Computed values

C_i point defect near the interface of a-HfO2 on a-InGaZn4O7 (0.4 Å into the amorphous HfO2 from interface 2, bonded to 3 O at charge +4, bonded to 2 O + 1 Zn at charge +2, Fermi level at the VBM of amorphous InGaZn4O7, against graphite) was studied in HISS (remark: one site in one model; not converged with the cell's size; not checked against measurements), where its formation energy (charge +3) equals -6.78 eV.
Within RPBE//rev-vdW-DF2, Rh(CH2CHCHCH2)Cp adsorbed on Rh(111) precovered with 1.9 (Cp) per nm² (cell cross-section 1.57 nm^2) (remark: the same calculation in rev-vdW-DF2 missed its lab check on clean surfaces) is found to have a formation energy (against Rh(CH2CHCHCH2)Cp(g)) of 1.40 eV and a change in adsorption energy from the clean surface (positive if weaker) of 1.97 eV.
Within HISS, an As vacancy near the interface of pseudomorphic Al0.25Ga0.75As on GaAs(001) (3.5 Å into the GaAs from interface 1, at a site bonded to 4 Ga, Fermi level at the VBM of GaAs, against grey As) (remark: one site in one model; the defect moves or rebonds away from this site; not converged with the cell's size; not checked against measurements) is found to have a formation energy (charge -2) of 6.53 eV and a formation energy (charge -3) of 7.34 eV.
(CH3)3CN-precovered Mo(321) (3.0 (CH3)3CN per nm²) with adsorbed CH3O (cell cross-section 1.67 nm^2) was studied in rev-vdW-DF2 (remark: this method missed its lab check on clean surfaces; the layer has a lower arrangement that the search missed; the search may have missed a lower arrangement of the layer), where its formation energy (against CH4(g), H2O(g) and H2(g)) equals -0.64 eV.
Within RPBE//rev-vdW-DF2, adsorbed CF2C(O)CC(CF3)O on the Al/Cu-terminated (001) facet of the η2 phase of CuAl (lattice parameters a > c > b) (remark: the same calculation in rev-vdW-DF2 missed its lab check) is found to have a formation energy (against H2O(g), CH4(g), HF(g) and H2(g)) of 10.32 eV.
Within HISS, a-InGaZnO (In:Ga:Zn = 5:1:6) with one O atom replaced by Cl (O site originally coordinated by Ga (1.87 Å) and three Zn (2.02, 2.10, 2.14 Å), EF at the CBM, referenced to ½Cl2 and ½O2) (remark: a learned potential made the glass; not checked against measurements; one site in one model; may include the glass's own relaxation; includes a lasting rearrangement of the glass) is found to have a formation energy (charge +1) of 1.11 eV.
Mo on Al's site near the interface of amorphous Al2O3 on amorphous InGaZnO4 (0.6 Å into the amorphous Al2O3 from interface 2, at a site bonded to 4 O, Fermi level at the VBM of amorphous InGaZnO4, against bcc Mo and fcc Al) was studied in HSE06 (remark: one site in one model; includes a wider rearrangement of the stack; not converged with the cell's size; an unsure charge correction; a hybrid's energy for a metal is a doubtful reference; not checked against measurements), where its formation energy (charge +3) equals -3.49 eV.
Within RPBE//rev-vdW-DF2, atomic Al adsorbed on Al-terminated RuAl(100) precovered with 14.9 Al per nm² (cell cross-section 1.61 nm^2) (remark: the same calculation in rev-vdW-DF2 missed its lab check on clean surfaces; the layer is metastable) is found to have a formation energy (against Al(s)) of 0.02 eV.